1. amorphous SiO2 surface with an OH density of 4.1 nm⁻², inhibitor layer of butanoic acid (bound by nPrCOOH + OH* → C4H7O2* + H2O), slab cell with a surface area of 1.45 nm²: r2SCAN+rVV10 (remark: this method missed its lab check on layers' densities and losses; one patch of a glass that a learned potential made; the slab has a lower form) areal density at saturation (limit: no sites left, or further molecules bound more than 0.7 eV less strongly than the first) 3.4 molecules per nm²
2. clean TiSi2(001) with the C54 structure, inhibitor layer of trimethoxy(propyl)silane (bound by Si(nPr)(OMe)3 → SiC5H13O2* + CH3O*), slab cell with a surface area of 1.57 nm²: r2SCAN+rVV10 (remark: this method missed its lab check on layers' densities and losses; sensitive to the site; the slab has a lower form) areal density at saturation (limit: no sites left, or further molecules bound more than 0.5 eV less strongly than the first) 1.3 molecules per nm²